| formula | system | method | d(H–Ge) for the bond to the surface before the kick [angstrom] | net Bader charge of the kicked hydrogen atom prior to recoil [e] |
|---|---|---|---|---|
| HCl-modified Ge(100) (4.7 HCl nm⁻² added to the bare p(2×2) buckled-dimer surface) | recoil ejection of H from the surface, H bonded to 1 surface Ge atom and 0.50 Å lower than the highest atom, initial velocity along the outward normal, 1.28 nm² supercell, T = 0 K | r2SCAN | 1.52 | -0.23 |